First-principles data

BiSb3Se2Te4 (space group Cm) by GGA-PBEsol → shortest distance from Se to its first shell of neighbours 2.817 Å, longest distance from Se to its first shell of neighbours 3.091 Å
HfSSe (space group Pm) by PBE+D3(BJ) → shortest distance from Se to its first shell of neighbours 2.649 Å, longest distance from Se to its first shell of neighbours 2.673 Å
Bi3SbSe3Te3 (space group Cm) by r²SCAN → shortest distance from Se to its first shell of neighbours 2.820 Å, longest distance from Se to its first shell of neighbours 3.197 Å
K2Na3Ag3Se4 (space group Cm) by GGA-PBE → shortest distance from Se to its first shell of neighbours 2.484 Å, longest distance from Se to its first shell of neighbours 2.854 Å
ordered Zn0.75Hg0.25Se (space group Pm) by GGA-PBEsol → shortest distance from Se to its first shell of neighbours 2.414 Å, longest distance from Se to its first shell of neighbours 2.627 Å
Cd8SSe7 (space group Pm) by GGA-PBEsol → shortest distance from Se to its first shell of neighbours 2.627 Å, longest distance from Se to its first shell of neighbours 2.652 Å
ordered WS0.25Se1.75 (space group Pm) by PBE+D3(BJ) → shortest distance from Se to its first shell of neighbours 2.531 Å, longest distance from Se to its first shell of neighbours 2.543 Å
Pb4Se3Te (space group C2/m) by GGA-PBEsol → shortest distance from Se to its first shell of neighbours 3.057 Å, longest distance from Se to its first shell of neighbours 3.088 Å
Cd6S3Se2Te (space group Cm) by GGA-PBEsol → shortest distance from Se to its first shell of neighbours 2.616 Å, longest distance from Se to its first shell of neighbours 2.655 Å
ordered CdS0.5Se0.5 (space group Cm) by GGA-PBE → shortest distance from Se to its first shell of neighbours 2.648 Å, longest distance from Se to its first shell of neighbours 2.674 Å
SnGe4Se5 (space group Cm) by GGA-PBEsol → shortest distance from Se to its first shell of neighbours 2.659 Å, longest distance from Se to its first shell of neighbours 3.042 Å
MoSeO4 (space group P2/m) by GGA-PBEsol → shortest distance from Se to its first shell of neighbours 2.037 Å, longest distance from Se to its first shell of neighbours 2.089 Å
SnGeSSe (space group Pm) by rev-vdW-DF2 → shortest distance from Se to its first shell of neighbours 2.581 Å, longest distance from Se to its first shell of neighbours 2.817 Å
ordered HfS0.25Se1.75 (space group Cm) by PBE+D3(BJ) → shortest distance from Se to its first shell of neighbours 2.663 Å, longest distance from Se to its first shell of neighbours 2.682 Å
W3MoSe7Te (space group Cm) by rVV10 → shortest distance from Se to its first shell of neighbours 2.561 Å, longest distance from Se to its first shell of neighbours 2.581 Å
In3GaSe4 (space group Pm) by PBE+D3(BJ) → shortest distance from Se to its first shell of neighbours 2.486 Å, longest distance from Se to its first shell of neighbours 2.682 Å
Cd2Hg2Se3Te (space group Pm), under +4.5% shear between [100] and [001] by GGA-PBEsol (remark: doubtful: the cell may not be fully relaxed) → shortest distance from Se to its first shell of neighbours 2.633 Å
ordered Sb2Se0.5Te2.5 (space group C2/m) by PBE+D3(BJ) → shortest distance from Se to its first shell of neighbours 3.024 Å, longest distance from Se to its first shell of neighbours 3.055 Å
In4ISe2S (space group Cm) by rev-vdW-DF2 → shortest distance from Se to its first shell of neighbours 2.675 Å, longest distance from Se to its first shell of neighbours 2.691 Å
W3MoSe6Te2 (space group Pm) by PBE+D3(BJ) → shortest distance from Se to its first shell of neighbours 2.533 Å, longest distance from Se to its first shell of neighbours 2.546 Å
Mo4SeS7 (space group Cm) by PBE+D3(BJ) → shortest distance from Se to its first shell of neighbours 2.520 Å, longest distance from Se to its first shell of neighbours 2.522 Å
Cd3Zn2S3Se2 (space group Cm) by GGA-PBEsol → shortest distance from Se to its first shell of neighbours 2.433 Å, longest distance from Se to its first shell of neighbours 2.627 Å
alpha-GeSe (space group Pnma), ε_biax = -2.4% in the (100) plane by rev-vdW-DF2 (remark: doubtful) → shortest distance from Se to its first shell of neighbours 2.588 Å, longest distance from Se to its first shell of neighbours 2.594 Å
SnGe3Se2Te2 (space group Pm) by rev-vdW-DF2 → shortest distance from Se to its first shell of neighbours 2.581 Å, longest distance from Se to its first shell of neighbours 3.198 Å